Calculated properties

reaction MoH2Cp2* → MoH2(Cp)* + (Cp)* on Si-terminated Mo5Si3(110) by rev-vdW-DF2 (remark: this method missed its lab check; the saddle has no imaginary mode on a rigid slab; DFT didn't follow the whole path) => forward barrier E_a,fwd, referenced to the adsorbed reactant 0.31 eV, E_TS relative to the gas-phase reactant -1.27 eV
monoclinic zirconium(IV) oxide, defect pair of Al on the Zr site and N on the O site, charge +1, spin 1/2, on the O site with 3 Zr at a mean 2.09 Å, about C1 symmetry, nucleus: N with 1 O at 1.39 Å, 1 Al at 1.93 Å and 1 Zr at 2.24 Å, part of the defect and with the most spin by HSE06 (remark: this charge is never the stable one) => ¹⁴N principal hyperfine coupling constant (smallest in magnitude) -7.91 MHz, ¹⁴N HFC principal value A_ii (second largest in magnitude) -10.6 MHz, ¹⁴N HFC tensor principal value of greatest magnitude 115 MHz, core spin-polarisation contribution to the ¹⁴N Fermi contact term -41.5 MHz
aqueous [Bi(H3SiO4)2(H2O)3]⁺, roughly square pyramidal, singlet, ligand bound by 2 O, protonated at O ×6; ligand, in any protonation state: silicate by ωB97M-V/SMD//B3LYP-D4 with 12 explicit outer waters (remark: a structure keeps a stray imaginary mode) => net IAO charge on the outer-sphere waters 0.50 e
p(2×2)-O/Ir(111) (0.25 ML, fcc hollow), I atom (bonded to Ti) of intact adsorbed TiI4, adsorption density 0.98 nm⁻² by r²SCAN ΔSCF on r²SCAN+rVV10 geometries (remark: not checked against measurements; at best metastable, as a reacted form is lower; a bond of the surface opens) => core-level I 3d5/2 binding-energy shift (relative to I bonded to Ti in gaseous titanium tetraiodide, after adding the adsorbate-free surface's work function) -2.12 eV, initial-state part of the I 3d5/2 shift (relative to I bonded to Ti in gaseous titanium tetraiodide, after adding the adsorbate-free surface's work function) -0.31 eV, final-state (screening) part of the I 3d5/2 shift (relative to I bonded to Ti in gaseous titanium tetraiodide, after adding the adsorbate-free surface's work function) -1.81 eV
rhombohedral IGZO (space group #160), Si on the Zn site, ordered host, defect in charge state +2 by HSE06 (partly with r²SCAN force constants) + T-matrix (remark: not checked against measurements; the defect's scattering is probably a little low; a charged defect's resonance can depend on the cell's size; the real, disordered material conducts heat much less well) => lowest frequency of resonant phonon scattering, identified from phase shifts, sharp or broad 2.1 THz
oxygen vacancy (V_O) in amorphous indium gallium zinc oxide with In:Ga:Zn = 3:1:1, realization no. 7 of the 168-atom cell, electron chemical potential at the CBM, atomic reference ½O₂ by HSE06 (relaxed in HSE06) (remark: a learned potential made the glass; not checked against measurements) => E_form (q = +2, most stable site) 1.37 eV
amorphous Y2O3, one N2 molecule, at one cell's bottleneck, in a ring of 4 Y and 4 O atoms, centred 1.6 Å from the nearest atom of the undisturbed glass, closest contact N to O 2.19 Å by r²SCAN+rVV10 (remark: a learned potential made the glass; bonds of the glass change; the gas is partly an ion, which semilocal DFT favours; a lower path may be missing) => site-to-site jump distance across the barrier 4.1 Å, maximum displacement of any glass atom between the initial and final states of the hop 0.5 Å, single-hop migration barrier from the shallower site (coarser settings) 1.02 eV, single-jump E_a from the more stable side (coarser settings) 2.22 eV
amorphous multicomponent oxide with In, Ga and Zn cations in a mole ratio of 1:3:6, O atom (neighbours Zn at 1.96 Å (which has 4 O), Zn at 2.00 Å (4 O), Zn at 2.05 Å (4 O), Zn at 2.19 Å (4 O), In at 2.60 Å (6 O)), pristine structure from quench run 5, 1 eV line broadening, absolute energy scale set by the measured peak of ZnO by r²SCAN with half a core hole (remark: such values missed their lab check; a learned potential made the glass) => E_onset (O K-edge, σ = 0.25 Mb) 531.89 eV, center of gravity of the O K-edge absorption from 528 to 548 eV 538.42 eV, position of the 1st of 3 absorption peaks at the O K edge 534.9 eV, O K-edge absorption peak energy (2nd of 3 peaks) 537.0 eV, O K-edge absorption peak energy (3rd of 3 peaks) 539.6 eV
bromellite (beryllium monoxide), P on the O site, charge state q = 0, spin S = 1/2 by r²SCAN + T-matrix (remark: not checked against measurements; leaves out scattering by the defect's spin or reorientation; the change in the bonds probably reaches beyond the atoms calculated) => lowest frequency of resonant phonon scattering, identified from phase shifts, sharp or broad 5.2 THz
SiHI2 adsorbed on Co/Si-terminated CoSi(100) precovered with 0.6 iPr-dad per nm², 1.56 nm² cell, iPr-dad: 1,4-diisopropyl-1,4-diazabutadiene by RPBE//rev-vdW-DF2 (remark: the same calculation in rev-vdW-DF2 missed its lab check on clean surfaces; an adsorbed state may be short-lived; the clean surface's cell may differ in width) => ΔΔE_ads vs. clean surface (positive = weaker binding) 0.22 eV
thermal ALD of CoSi2 on Co/Si-terminated CoSi2(110) from Co(acac)3, then SiH3CH3, doses: 10 Pa for 2 s then 100 Pa for 10 s, with 5 s purges, acac: acetylacetonate by a mean-field microkinetic model on optB88-vdW//rev-vdW-DF2 (worse than guessing on published processes) (remark: this model missed its lab check; the model has no sink for the precursor's carbon, so any that stays limits growth; no growth of CoSi2, with solid C favoured; that may be false, as this functional puts deposition too far uphill) => net growth per cycle of cobalt at a deposition temperature of 100 °C 0.00 atoms/nm², net growth per cycle of silicon at a deposition temperature of 100 °C 0.00 atoms/nm²
α-cristobalite SiO2(101) with 4.9 single silanols per nm², band of the bend of OH bonded to Si (the highest in wavenumber of 4 such; one mode per cell) at the reacting site after the step O-H* + Si(nPr)(OMe)3 → O-Si(nPr)(OMe)2* + MeOH, 1.6 nm² cell by PBEsol (remark: such values missed their lab check in r2SCAN+rVV10; the product may have lower forms) => vibrational frequency in the harmonic approximation 1067 1/cm
bare Ni(111), ordered monolayer of the phosphonic acid C18H39O3P (R-PO(OH)2 → RPO3* + H2, R = octadecyl), 4.81 molecules per nm², 1 per cell by rev-vdW-DF2 => number of tail bonds in the gauche conformation 0 per cell, average number of bonds to the surface 4 per molecule, mean bonding distance between oxygen in the molecule and nickel in the surface 1.98 Å
PH₃ on GaN(0001) with 75% of the top-layer Ga atoms bonded to H, undissociated, 0.95 molecules/nm² by r²SCAN+rVV10 (remark: the slab has an unscreened polarization field) => shortest P-Ga bond length between adsorbate and surface 2.47 Å, largest Δr(P–H) upon adsorption -0.016 Å
p(2×2) asymmetric-dimer reconstruction of clean Ge(100), C atom (bonded to 3 H and C; one of 2 alike) of intact adsorbed acetone, adsorption density 0.78 nm⁻² by PBEsol ΔSCF on r²SCAN+rVV10 geometries => C 1s binding energy (referenced to the vacuum level of the adsorbate-free surface, calibrated to one measured line) 289.08 eV
amorphous multicomponent oxide with In, Ga and Zn cations in a mole ratio of 1:2:1, H atom (neighbours Ga at 1.57 Å (which has 4 O); nearest O at 2.54 and 2.63 Å) at interstitial H (charge -1; as H on metal; nearest metals Ga at 1.6 Å, Ga at 2.7 Å, Ga at 2.9 Å, Zn at 3.2 Å and Zn at 3.4 Å) by HSE06 on r²SCAN geometries (remark: such values missed their lab check, which had only other elements; a learned potential made the glass; usually not the lowest form at this charge) => electric quadrupole coupling constant C_Q of the ²H nucleus 0.075 MHz, η_Q 0.05